[ωB97X-D3(BJ)] SiHCl3 + AlCl3 → SiCl4 + AlHCl2 TS (ligand exchange, gas phase), on the singlet potential energy surface: imaginary-mode wavenumber (magnitude) = 96 1/cm, length of the extra silicon-aluminum bond connecting the two reaction partners = 2.86 Å, Si–Al Mayer BO (additional inter-reactant bond) = 0.18, net charge of the first reactant fragment from Hirshfeld population analysis = -0.02 e
[HSE06-D3//r2SCAN+rVV10] Br2 adsorbed on hydroxylated α-Al2O3(0001), with 15.3 bridging OH per nm², coverage 0.73 per nm², intact (remark: not checked against measurements): E_slab+ads − E_slab − E_ads,free = -0.74 eV